DFT results

| Formula | Space group | System | Method | Result |
|---|---|---|---|---|
| V6BC3 | Amm2 | on the lattice of Nb6BC3 | DFT (PBEsol) | theoretical energy gap 0.00 eV |
| Nb3Mo4 | No. 12 | - | r2SCAN meta-GGA | DOS near EF (about ±0.2 eV) 0.500 states/eV per atom |